Calculated properties

According to DFT (r2SCAN), LiCuGa2O4 [P-6m2] has a density of 5.262 g/cm³, a mean distance to the nearest neighbour of 1.850 Å, a lattice constant a of 2.975 Å, a lattice constant c of 11.28 Å and a mean distance from the Li site to its 2 nearest neighbours of 1.758 Å.

At the DFT (r2SCAN) level, orthorhombic AuTaTi₂ [Ama2] shows a density of 11.71 g/cm³, a mean distance to the nearest neighbour of 2.626 Å, a lattice constant a of 5.102 Å, a lattice constant b of 7.266 Å, a lattice constant c of 7.246 Å and a mean distance from the Ta site to its 14 nearest neighbours of 2.976 Å.

At the DFT (r2SCAN) level, tetragonal Rh₃CoSi₈ [P422] shows a density of 6.061 g/cm³, a mean distance to the nearest neighbour of 2.419 Å, a lattice constant a of 5.569 Å, a lattice constant c of 5.232 Å, a mean distance from Co to its 10 nearest neighbours of 2.439 Å and a mean distance from Rh to its 10 nearest neighbours of 2.541 Å.

According to DFT-PBEsol, monoclinic ZnCaF₅ [C2/c] has a density of 3.343 g/cm³, a mean distance to the nearest neighbour of 1.953 Å, a lattice constant a of 8.961 Å, a lattice constant b of 6.357 Å, a lattice constant c of 7.749 Å and a β of the conventional cell of 115.5 °.